Computed values

compound, symmetry, system, functional, remark, result
Tl7Ag3, "P63mc, No. 186", -, PBEsol, -, "mean linear thermal expansion coefficient at 300 K (full QHA, PBEsol) 47.7 10⁻⁶/K; proportion of the expansion from γ > 0 modes offset by γ < 0 modes at 300 K in PBEsol 0.0 %; adiabatic temperature rise per unit pressure at 300 K (PBEsol) 16.8 K/GPa"
α-LiGaO2, R-3m, -, the Bethe-Salpeter equation (on r²SCAN's bands), -, total oscillator strength density of the lowest-lying bright exciton 1.08 per nm³; ΔEST 90.0 meV; Eb^BSE (lowest singlet exciton) 0.501 eV; E(first bright exciton) − E(S1) 106 meV
PdP2, I-42d, -, r2SCAN, -, mean atomic volume 16.8 Å³/atom
ScCa2LiO4, "I4/mmm, No. 139", -, r2SCAN, -, formation energy -3.16 eV per atom
Zr4P3Te2, P-3m1, -, r²SCAN+rVV10, -, maximum plasma frequency over all directions 4.30 eV; range of the plasma energy ħω_p over all directions (highest minus lowest) 2.91 eV
InTe, "C2/m, No. 12", -, r2SCAN, -, magnetic moment 0.00 μB/atom
Na3Ge3AsP2, "R3m, No. 160", -, r2SCAN, -, electron effective mass m* 0.28 m0
SnRbSb, "P63mc, No. 186", -, r²SCAN+rVV10, -, formation energy -0.43 eV per atom
YLa, "Pmmn, No. 59", -, r2SCAN, -, magnetic moment 0.00 μB/atom
Li3AuS2, Ibam, -, r²SCAN with spin-orbit coupling, -, "valence-band-edge spin splitting calculated with r²SCAN 0.000 meV; αR (VBM, r2SCAN) 0.00 eV Å; r2SCAN spin splitting at the conduction band minimum 0.000 meV; r2SCAN Rashba coefficient αR at the CBM 0.00 eV Å; valence-band-edge valley splitting calculated with r²SCAN 0.000 meV"
Hf2ZrGeO8, I-42m, -, r2SCAN, -, magnetic moment 0.00 μB/atom
PtNa2, "I4/mcm, No. 140", -, r2SCAN, -, mean atomic volume 22.8 Å³/atom
YbNiBN, P4/nmm, -, r2SCAN, the magnetic order is undecided, magnetic moment 0.00 μB/atom
BiCaRb2I, "P4/nmm, No. 129", -, a fit to the RPA's screening (on r²SCAN's bands), -, range-separation parameter μ 1.05 Å⁻¹
Mg9Se8Br2, R-3m, -, r²SCAN+rVV10, without LO-TO splitting, highest Γ-point phonon frequency 337 cm⁻¹
LaScSe3, Cmcm, -, r²SCAN+D4, -, magnetic moment 0.00 μB/atom
Pb2Ni3Lu3, "Cmcm, No. 63", "wavelength: 633, thickness: 10", r²SCAN+rVV10, -, color coordinate b* 5; CIELAB chroma 5; integrated solar absorptance A_sol of an optically flat surface 38 %; visible light transmittance of a film 10 nm thick 29 %; width of the photon-energy interval showing hyperbolic behaviour 0.00 eV; absolute reflectance anisotropy between polarizations at 633 nm 20 points
Rh30Sc6Ge19, "P-3, No. 147", -, r2SCAN, -, density 9.33 g/cm³; decomposition energy (negative if stable) 13 meV/atom; E_coh 5.47 eV per atom; N(EF) 0.34 per eV per atom
InNaBr2, "Cmcm, No. 63", -, perturbation theory for the dielectric response (r²SCAN), -, optical dielectric constant entering the Fröhlich polaron model 5.12
CuRb2HCl6, "I4/mmm, No. 139", -, the Bethe-Salpeter equation (on r²SCAN's bands), -, "Eb^BSE (lowest singlet exciton) 1.189 eV; E(first bright exciton) − E(S1) 775 meV; splitting between the lowest singlet and the first non-dark singlet 691 meV; total oscillator strength density of the lowest-lying bright exciton 0.77 per nm³; f_osc (first bright exciton, optimal polarization) 1.2 per nm³; ΔEST 271.7 meV"
InPd2Ca2, "C2/c, No. 15", -, r2SCAN, -, mean atomic volume 23.0 Å³/atom
BaAl2O7B2, "R32, No. 155", -, "a calculation of effective masses (r²SCAN on HSE06's structure, without spin-orbit coupling)", -, mean hole effective mass mh* 7.89 m0; DOS effective mass of electrons mde 0.54 m0; lightest principal electron mass 0.52 m0; maximum directional electron effective mass 0.56 m0; energy separation to the next conduction band at the CBM 1.61 eV; hole DOS mass 17.97 m0
CuI5Br4, "I-4, No. 82", -, r²SCAN+rVV10, -, mean atomic volume 37.6 Å³/atom
Tl3Th, "Pm-3m, No. 221", -, r2SCAN, -, electrical resistivity of a square nanowire 8 nm wide at 300 K (r2SCAN) 25.5 μΩ·cm